{"formula": "Bi2WO4(TeO3)2", "sg": "C2/c", "case": "Er-for-Bi substitution", "xc": "r2SCAN+rVV10 with HSE06 band edges", "unpaired electrons outside 4f shells (charge +1)": 1, "unpaired electrons outside 4f shells (charge 0)": 0.00}
{"formula": "thortveitite-type Er2Si2O7", "case": "neutral O monovacancy, O-rich chemical potential, lattice site 2c, frac. coords. [0, 0, 0.5]", "xc": "DFT (r2SCAN)", "formation energy [eV]": 6.03}